DFT results

With r2SCAN meta-GGA, we obtain for the (111) surface of fluorite-type BaCl2 (17.1 Å film) a calculated smallest direct gap of 6.091 eV. Calculations on NiCu [P4/nmm, No. 129] with DFT (PBE) yield a net magnetic moment of 0.2 μB per atom. Calculations on neutral Cu in an interstitial position in Tl4GeSnF12 [P-3m1, No. 164] (36-atom cell, from the pure elements) with DFT-LDA yield a formation energy of 3.3 eV. With DFT (PBE), we obtain for Au3Cd [Pm-3m, No. 221] a lattice constant a of 4.204 Å, a density of 15.72 g/cm³, a mean distance to the nearest neighbour of 2.973 Å and a shortest distance between two atoms of 2.973 Å. Calculations on Si on the As site (site 3 of 3) in Ga2Al2As3P [Pm, No. 6] (16.7% Si) with PBE+D3 yield a calculated widest gap near the Fermi level of 0.665 eV and a calculated gap between filled and empty levels of 0.000 eV. With DFT (PBE), we obtain for Sc3InSi4O14 [C2, No. 5] (remark: doubtful: it includes the strain energy of another functional's geometry) an energy of mixing from In2Si2O7 and Sc2Si2O7 in the C2/m structure of 2.620 meV/atom. Calculations on the (100) surface of SiWO4 [Cmmm, No. 65] (6.4 Å film) with DFT-LDA yield a work function of 5.2 eV. With r2SCAN meta-GGA, we obtain for the (001) surface of W2MoSi6 [C222, No. 21] (13.2 Å film) a mean distance to the nearest neighbour of 2.499 Å, a distance between the film's outermost nuclei of 11.10 Å and a shortest distance between two atoms of 2.434 Å. With DFT-LDA, we obtain for Sc2AlInN4 [Pmmm, No. 47] a density of 5.644 g/cm³, a mean distance to the nearest neighbour of 2.133 Å, a lattice constant a of 3.075 Å, a lattice constant b of 4.425 Å, a lattice constant c of 6.222 Å and a mean distance from Sc to its 6 nearest neighbours of 2.197 Å. Calculations on ZrMnAuIn [P4mm, No. 99] with DFT (PBE) yield a calculated band gap of 0.0 eV. With optB88-vdW, we obtain for the (11-20) surface of Al3PAs2 [P3m1, No. 156] (6.0 Å film) an electron affinity of 5.2 eV. Calculations on the (11-20) surface of MgCdZn3Se5 [R3m, No. 160] (4.1 Å film) with PBE+D3 yield a calculated smallest direct gap of 2.696 eV.